Simulation summary

GdS2(001) slab (space group #14), 15.5 Å thick
functional: DFT-HSE06
calculated Eg: 1.59 eV

Hf4PtPd (space group #123)
functional: DFT-PBEsol
average DOS within approximately ±0.4 eV of the Fermi level: 0.593 states/eV per atom